DFT (r2SCAN) predicts that TlGaO2 (R32) has a calculated smallest direct gap of 3.06 eV.
r2SCAN+D4 predicts that TeCl (C2/m) has a formation energy of -0.47 eV atom⁻¹.
DFT (r2SCAN) gives Sr2Au2O5 (P4_2/m) an average volume per atom of 15.2 A^3/atom.
DFT (PBEsol) predicts that CaZrTcH6 (F-43m) has a net spin moment of 0.00 μB/atom.
DFT (r2SCAN) predicts that Sc8O11 (P-1) has a calculated E_gap of 0.82 eV.
DFT (r2SCAN) gives K3SbS4 (Cmc21) a formation energy of -1.07 eV atom⁻¹.
r2SCAN+rVV10 gives Rb2PdTe2 (Immm) an average volume per atom of 36.9 A^3/atom.
harmonic phonons (r2SCAN+U, with PBE+U's Born charges) gives Li2NiF4 (I4/mmm) a r2SCAN+U frequency of the lowest zone-center optical mode (imaginary reported as negative) of 158 cm-1, a r2SCAN+U maximum zone-center phonon frequency without the nonanalytic correction of 468 cm-1, a lowest phonon frequency at cell-doubling wave vectors (r2SCAN+U, negative if imaginary) of 100 cm-1, a lowest phonon frequency ω_min in r2SCAN+U (negative if imaginary, otherwise set to 0) of 0 cm-1, a maximum phonon frequency ω_max calculated with r²SCAN+U of 609 cm-1 and an average phonon frequency (r2SCAN+U) of 293 cm-1.
DFT (r2SCAN) gives NbGeSb (P4/nmm) a transport spin polarization (negative if minority spins dominate) of 0.0 %, a minimum plasma energy ħω_p over all directions of 2.01 eV, a largest principal plasma frequency of 2.24 eV, a ρ0λ of 45.9 10⁻¹⁶ Ω m², a ρ × λ (best axis) of 41.4 10⁻¹⁶ Ω m² and a ρλ along the worst axis of 58.8 10⁻¹⁶ Ω m².
r2SCAN+rVV10 predicts that Ba2CdSi2 (Immm) has a calculated density of 5.10 g/cm3, an energy relative to the most stable decomposition products of 172 meV atom⁻¹, an atomization energy per atom of 3.41 eV atom⁻¹ and a N(EF) of 0.48 per eV per atom.
DFT (r2SCAN) gives CsB(OH)4·2H2O (P2_12_12) (spin-restricted) a formation energy of -1.43 eV atom⁻¹.
r2SCAN+rVV10 gives KNaMo2O7 (P21) a calculated density of 4.03 g/cm3, an energy relative to the most stable decomposition products of 24 meV atom⁻¹ and an atomization energy per atom of 5.31 eV atom⁻¹.
r2SCAN, of the electrons alone gives iodine monobromide (Cmcm) a birefringence magnitude of 1.433 and an optical refractive index of 2.434.
DFT (r2SCAN) predicts that diiodine hexaoxide (R-3) has a calculated density of 5.71 g/cm3 and an atomization energy per atom of 2.43 eV atom⁻¹.
DFT (r2SCAN) predicts that strontium monofluorophosphate (P2_1/c) has a net spin moment of 0.00 μB/atom.
DFT (r2SCAN) gives SrMg2Pd (Cmcm) an average volume per atom of 25.4 A^3/atom.
r2SCAN+U gives FeAlO3 (R3c) a calculated density of 4.68 g/cm3 and an energy relative to the most stable decomposition products of 27 meV atom⁻¹.
r2SCAN+rVV10 predicts that TeBr2Cl2 (I-42m) has a calculated density of 3.77 g/cm3, an energy relative to the most stable decomposition products of 6 meV atom⁻¹ and an atomization energy per atom of 2.21 eV atom⁻¹.
DFT (r2SCAN) predicts that Nb4CoAl (P4/mcc) has a calculated density of 7.67 g/cm3, an atomization energy per atom of 5.81 eV atom⁻¹ and a N(EF) of 0.998 per eV per atom.
DFT (r2SCAN) predicts that palladium thiophosphate (P-3m1) has a static dielectric constant of 6.7.
r2SCAN+rVV10 gives Zn2Si2O3(BO3)2 (P-4) a static dielectric constant of 4.6.
DFT (r2SCAN) gives LuZnGa3 (I-4m2) a calculated density of 8.34 g/cm3, an energy relative to the most stable decomposition products of 72 meV atom⁻¹, an atomization energy per atom of 3.21 eV atom⁻¹ and a N(EF) of 0.30 per eV per atom.
hybrid DFT (HSE06) gives CsLi2Cl3 (Imm2) a calculated E_gap of 6.73 eV.
r2SCAN+rVV10 with independent particles and HSE06's gap, at long wavelengths gives wurtzite-derived Mg2SbN3 (Cmc21) (gap: HSE06, wavelength: 589, thickness: 500) a long-wavelength refractive index (IPA) of 2.24 and a long-wavelength birefringence in the independent-particle approximation of 0.010.